Simulation summary

cobalt rhodium iodide CoRhI6 (R3) by r2SCAN+rVV10 => magnetic moment 0.00 μ_B/atom
Cu3VO4 (copper(I) vanadate) (I-42m) by r2SCAN+U => magnetic moment 0.00 μ_B/atom
potassium nickel tin arsenide K5Ni2Sn6As6 (P3m1) by r²SCAN => magnetic moment 0.00 μ_B/atom
(S4)(PF6)2 (C2/m) by r2SCAN+D4 => magnetic moment 0.00 μ_B/atom